[r2SCAN+rVV10] a single Na adatom on monolayer 1T-HfS2 (remark: this method missed its lab check on barriers; may depend on the cell and k-mesh): lowest hopping diffusion barrier = 0.139 eV
[r2SCAN+rVV10] one O atom on free-standing graphene with a divacancy whose 4 rim atoms each carry one H, where it lands: out-of-plane distance from the sheet's midplane = 1.27 Å, O Bader charge = -0.85 e, on-site magnetic moment of O within the PAW radius = 0.00 μB, minimum O(guest)–C(sheet) distance = 1.45 Å, maximum displacement of the membrane atoms = 0.40 Å, net spin moment = 0.00 μB
[HISS] W vacancy near the interface of amorphous HfO2 on monolayer WS2, 3.1 Å into the monolayer WS2 from interface 2, at a site bonded to 6 S (remark: one site in one model; includes a wider rearrangement of the stack; not converged with the cell's size; a broken-symmetry spin state; the same calculation in HSE06 missed its lab check): effective electron correlation energy, U_eff, of the defect in charge state +3 = 0.69 eV
[hybrid DFT (HSE06)] an N vacancy near the interface of SiO2 on Si3N4 (model 2), 6.3 Å into the amorphous Si3N4 from interface 2, at a site bonded to 3 Si (remark: one site in one model; this method missed its lab check): A_iso(29Si) of the atom with the highest spin population, q = 0 = -1033.5 MHz
[r2SCAN+rVV10] bare Ge(100), with buckled dimers (p(2×2)), surface Ge atom (bonded to 3 Ge, and to N of the adsorbate; 0.5 Å below the adsorbate-free surface's top heavy atom; one of 2 alike) beside the adsorbed product of the step Zr(NMe2)4 → Zr(NMe2)3* + NMe2*, coverage 0.78 per nm² (remark: the product may have lower forms): Ge-Ge bond length (min) = 2.45 Å, max. Ge-Ge bond distance = 2.50 Å, r(Ge_surf–N_ads) = 1.88 Å
[rev-vdW-DF2] subsurface H interstitial in W(110), the most weakly bound atom of an adsorbed layer of 10.5 H atoms/nm² (6 per cell), with the others left on the surface, most stable site 2.15 to 4.3 Å deep: greatest distance moved by a host atom under the combined influence of the cell's H atoms = 0.11 Å, substrate deformation energy per supercell caused by all its H atoms = 0.29 eV
[LAK on r2SCAN geometries] amorphous In-Zn oxide (In:Zn = 1:2), Zn atom (bonded to 3 O; to 4 O without the defect; 1.66 Å from the defect) at an O vacancy with one H 2.6 Å away (charge -1; as H on metal; the missing O was bonded to 2 In and 1 Zn; the metals nearest to the vacant site are Zn at 1.7 Å, In at 1.7 Å, In at 1.9 Å, In at 3.2 Å and Zn at 3.7 Å) (remark: such values missed their lab check; a learned potential made the glass; metals trap two of the electrons, and in HSE06 such forms are almost never as stable as charge +1): C_Q (e²qQ/h) of ⁶⁷Zn = -9.4 MHz
[BEEF-vdW on rescaled rev-vdW-DF2 geometries] Rh_Ta in Ta(110) (site depth 2.2 Å) (remark: the same calculation in rev-vdW-DF2 missed its lab check on pure metals): E_sub (Rh replacing Ta, solid Rh and Ta as references) = -0.84 eV, segregation energy relative to the equivalent site 4.6 Å below the surface (negative if this site is favored) = 0.46 eV
[r2SCAN+rVV10] otherwise uncovered (001) face of silicon in its 2×1 reconstruction, band of the symmetric Si-H stretch of SiH2 bonded to two Ge (one mode per cell) at the reacting site before the step SiH2* → SiH* + H* (bridging neighbouring atoms of two dimers in one row (Ge and Ge)), 2.4 nm² cell: wave number (harmonic) = 2159 cm-1, band position with Morse anharmonic correction = 2079 cm-1, harmonic frequency of the deuterated isotopologue (D replacing H) = 1544 cm-1
[harmonic transition-state theory on optB88-vdW//rev-vdW-DF2] Cl loss from adsorbed Si2Cl6 to give SiCl2SiCl3* and Cl* on the Co/Si termination of CoSi(100) after preadsorption of 2.6 CH2CHCH2/nm², 1.17 nm² cell (remark: the same calculation in rev-vdW-DF2 missed its lab check on clean surfaces' barriers; may be too fast, as any rise to the separated fragments isn't counted): base-10 logarithm of the reaction probability per incident gas molecule at 300 °C, if not blocked by the layer = 0.0
[RPBE//r2SCAN+rVV10] H/Si0.5Ge0.5(100)-(2×1) at a coverage of one H on each dimer atom, etch step (*Ge)(*Si)(*SiH)Ge(OH) + H2O(g) + H2O(g) → (*Ge)(*Si)Ge(OH)2 + *SiH2 + H2O(g) (H2O breaking the Ge-Si dimer bond, with a second H2O as the proton's relay), at the Ge that starts bonded to O at 1.81, Si at 2.40, Si at 2.48 and Ge at 2.45 Å, whose 2.48 Å bond breaks, 1.22 nm² cell (remark: not checked against measurements; one random arrangement of the alloy): pre-reaction coadsorption energy of the two molecules (negative values indicate binding) = -0.10 eV, reaction energy from separated reactants to separated products = 0.23 eV, reaction energy ΔEr (free reactants to adsorbed products, desorption excluded) = 0.13 eV, E_des of the gaseous product = 0.10 eV
[LAK with a full core hole on r2SCAN geometries] a-InGaZnO (In:Ga:Zn = 3:1:2), O atom (neighbours Zn at 1.93 Å (which has 4 O), Zn at 2.11 Å (4 O), In at 2.18 Å (5 O), In at 2.33 Å (5 O); 2.49 Å from the defect) at an O vacancy (charge +2; the missing O was bonded to 1 In and 3 Zn; nearest metals Zn at 2.2 Å, In at 2.3 Å, Zn at 2.5 Å, Zn at 2.5 Å and Zn at 3.4 Å) (remark: such values missed their lab check; a learned potential made the glass): O K-edge XANES onset shift (same atom, with defect minus without) = 0.24 eV, O K-edge absorption centroid shift relative to the same atom without the defect = 0.04 eV
[DD-PBE0 on HSE06 geometries] ordered Hf0.5Zr0.5O2 [Pc], aluminum–fluorine complex (Al_{Hf}–F_{O}), polar orthorhombic phase, Hf and Zr in alternate (001) planes, charge -1, spin 1/2, on the O site with 2 Hf and 1 Zr at a mean 2.11 Å, about C1 symmetry, nucleus: Zr with 7 O at 2.04 to 2.30 Å, 3.55 Å from the atom with the most spin (remark: hardly checked against measurements for such a metal; much of the isotropic part may be the PAW potential's error; the isotropic part is numerically unsure by about 3 MHz; the orbital term is left out, and may be large; the isotropic part lacks core polarization): ⁹¹Zr Fermi contact term A_iso = -8.99 MHz
[r2SCAN+rVV10] hydroxylated tetragonal SrTiO3(001) (SrO termination, reconstructed) with Sr-Sr bridging OH and lattice OH, after replacing 6.6 OH per nm² with Cl, 1.21 nm² cell (remark: a rebuilt layer, which a real surface needn't reach): broken back-bond count per simulation cell = 7
[rev-vdW-DF2] ligand loss from adsorbed Mo(N(CH3)2)4 to adsorbed Mo(N(CH3)2)3 plus adsorbed N(CH3)2 on the (321) face of molybdenum precovered with 10.8 H per nm², 1.67 nm² cell: d(Mo–N) at the transition state for the bond being cleaved = 2.68 Å, magnitude of the TS imaginary frequency with the slab atoms held fixed = 128 cm-1, transition-state net Bader charge of the adsorbate = -0.61 e, zero-point energy contribution to the forward activation barrier = -0.06 eV
[PBE0-D3(BJ) on r2SCAN+rVV10 geometries] Al2SiO5 with an amorphous structure, reaction Si-O + HCl → Si-Cl + H-O of one molecule with one Si-O bond, at one 1.57 Å bond picked for a low transition state, with the attacked Si bonded to 4 O, and the leaving O to 1 Si and 1 Al at an angle of 134° to the bond (remark: the same calculation in r2SCAN+rVV10 missed its lab check on reaction energies; a learned potential made the glass; other bonds change too; the search is unsure in glasses with a metal; the attacked bond doesn't fully break; includes a lasting rearrangement of the glass): energy of reaction from the separated gas molecule and glass, negative when energetically favored = 0.16 eV
[rev-vdW-DF2] cyclo[C(CH2)CHCHCHCH] on Ir(211) with O precoverage 3.7 atoms nm⁻², 1.09 nm² cell: shortest C–Ir bond length between adsorbate and surface = 2.13 Å, longest intra-adsorbate C-C bond length = 1.49 Å
[HSE06 ΔSCF on r2SCAN geometries] CuAu-I ordered InGaAs2 [P-4m2], Te on As's site next to a vacancy of In, In and Ga in alternate (001) planes (the real alloy is mostly random), charge -2, atom: As with 2 Ga at 2.45 to 2.46 Å and 1 In at 2.61 Å, 2.2 Å from the defect (remark: such values missed their lab check; one k-point can split like atoms by about 0.3 eV): ΔBE(As 3d) vs. defect-free bulk = -0.95 eV
[PBEsol on rescaled r2SCAN geometries] Ni2Si (dinickel silicide) [Pnma], free-standing (010) nanofilm (thickness 0.92 nm), 5 atomic layers, 300 K, current along [001] (remark: not checked against measurements): conductance per unit width in the ballistic limit (Fermi energy shifted by -0.2 eV) = 4.93 G₀/nm, conductance per unit width in the ballistic limit (Fermi energy shifted by -0.1 eV) = 4.98 G₀/nm, conductance per unit width in the ballistic limit (Fermi energy shifted by +0.1 eV) = 9.55 G₀/nm, conductance per unit width in the ballistic limit (Fermi energy shifted by +0.2 eV) = 9.58 G₀/nm
[DFT (r2SCAN)] CaF2 [Fm-3m], Na on Ca's site next to O on F's site, charge +2, Cs symmetry, local vibrational mode: the highest of 2, mainly a stretch of F-O (remark: the structure may be metastable in r2SCAN; the structure changed as it relaxed): wave number within the harmonic approximation = 899 cm-1, ω_harm (72-site cell, 1 k-point) = 904 cm-1, harmonic vibrational frequency with ¹⁸O substituted for ¹⁶O at the defect O atom = 871 cm-1
[RPBE] Be at the coincidence-site interface formed by joining Cu(111) to Ru(0001), one solute atom per 0.72 nm², matched at 13:12 surface cells, rotated by 16.1°, Ru strained by -2.7% and -2.7% (remark: the same calculation in r2SCAN missed its lab check; an idealized interface, with no sites tried inside the Ru; the conductor would break within itself first): change in ideal work of separation per segregant atom, Rice-Wang thermodynamic model, segregant on the Ru fracture surface (negative if embrittling) = 0.53 eV
[harmonic transition-state theory on r2SCAN+rVV10//rev-vdW-DF2] AlCl2* + CuCl* -> AlCl3* + Cu* on Al/Cu-terminated η2 CuAl (001) (lattice parameters b < c < a) (remark: the same calculation in rev-vdW-DF2 missed its lab check on barriers; the saddle is only one stage's, and another may be higher; DFT didn't follow the whole path): common logarithm of the rate constant of the forward reaction in s⁻¹ per site, at 200 °C and unit coverages = 8.9, common logarithm of the rate constant of the forward reaction in s⁻¹ per site, at 300 °C and unit coverages = 9.6, common logarithm of the rate constant of the forward reaction in s⁻¹ per site, at 400 °C and unit coverages = 10.0, log10 of the reverse rate constant in s⁻¹ at 300 °C, per site at unit coverages = 10.9
[PBEsol on r2SCAN geometries] AuAl2 [Fm-3m], Co migration by the vacancy mechanism, on Al's site, paired with a vacancy of Al: magnetic moment of Co in the lowest-energy state = 0 μB
[DFT (r2SCAN)] TiSi2 (titanium disilicide) [Cmcm], zinc diffusing by the vacancy mechanism, on Si's site, paired with a vacancy of Si, axes a < c < b (remark: not checked against measurements; activation energies built on it missed their lab check): migration barrier Em (∥ [100]) = 0.90 eV, upper bound on Em for in-plane migration in (010) = 0.91 eV, upper bound on the barrier to 3D long-range migration, Em = 2.00 eV, energy of the highest solute–vacancy exchange transition state above the lowest-energy solute–vacancy pair = 0.74 eV
[DFT (r2SCAN)] S-doped GaAlAs2 (P-4m2, 1.56% of As sites substituted, 3.4×10²⁰ cm⁻³), ordered alloy, periodic array of neutral dopants, at the undoped r2SCAN lattice, no spin-orbit coupling (remark: not checked against measurements): calculated band gap of the pristine host = 1.448 eV
[r2SCAN+rVV10] a single Ti adatom on Al(111) under 3% of biaxial compression (remark: this method missed its lab check on metal adatoms; functionals disagree on its spin): atomic adsorption energy with respect to the isolated atom (negative means binding) = -2.779 eV
[DFT (r2SCAN)] a-InGaZnO (In:Ga:Zn = 3:1:1), Zn atom (bonded to 4 O; 3.83 Å from the defect) at interstitial H (charge -1; as H on metal; nearest metals In at 1.9 Å, In at 1.9 Å, Ga at 3.2 Å, Ga at 3.3 Å and Ga at 3.3 Å) (remark: such values missed their lab check; a learned potential made the glass; usually not the lowest form at this charge): C_Q (e²qQ/h) of ⁶⁷Zn = 14.2 MHz, electric-field-gradient (EFG) asymmetry η = 0.52
[DD-r2SCAN + one-dimensional multiphonon theory with HSE06 coupling] 4H-silicon carbide [P6_3mc], arsenic–chlorine complex (As_{Si}–Cl_{C}), on the hexagonal site of Si and the quasi-cubic site of C, net spin 1 μB at charge +3 and 0 μB at charge +2 (remark: the pair isn't bound at some charges; the repulsion is overstated; such values missed their lab check badly, and real capture can be far faster): direct multiphonon-emission cross section for valence-band hole capture at 300 K, q = +2 = 2.3e-22 cm²
[r2SCAN-D4//ωB97X-D3(BJ)] gas-phase reaction Mo(MeCp)(CO)2(NO) + SiH(OSiH3)3 → MoH(CO)2(NO) + Si(OSiH3)3(cyclo[C(CH3)CHCHCHCH]), second reactant: a molecular model of a hydride; surface modeled: silica (remark: not checked against measurements; the saddle lies below the separated products): Δ‡H at 298 K (singlet PES, referenced to separated reactants) = 211.8 kJ/mol
[DD-PBE0 on HSE06 geometries] baddeleyite (zirconia), strontium–tantalum complex (Sr_{Zr}–Ta_{Zr}), charge -2, spin 1/2, about C1 symmetry, nucleus: O with 3 Zr at 2.07 to 2.36 Å and 1 Ta at 2.27 Å, 2.27 Å from the atom with the most spin (remark: the sign means little, as η is near 1): oxygen-17 quadrupole coupling constant (QCC) = -1.23 MHz
[DFT (r2SCAN)] AlP (aluminum phosphide) [F-43m], (110) slab, 19.4 Å slab, relaxed in the 1×1 cell, cut between atomic planes 1.94 Å apart, with Al and P outermost on both sides (remark: may be a surface state): E_vac − E_HOMO = 5.95 eV
[r2SCAN-D4/SMD//B3LYP-D4] hydrolysis of the Si-H bond of SiH(GeH3)2-H (a cluster model of SiGe) by water assisted by H3PO4 in aqueous solution, 3 further explicit waters, etchant at 1 mol/L, direct path with no adduct (remark: this method missed its lab check): Gibbs energy of activation at 25 °C taken as the largest increase from the reactants or any preceding minimum = 120.2 kJ/mol, log10 of the Eyring rate constant per bond (s⁻¹) at 25 °C and 1 M etchant = -8.3